Computed values

CuY<sub>2</sub>Si<sub>3</sub> (space group Imm2) by r2SCAN -> Y 4d partial density of states at the Fermi level per eV per Y atom 0.56, Cu 3d partial density of states at the Fermi level per eV per Cu atom 0.068, Si 3p partial density of states at the Fermi level per eV per Si atom 0.15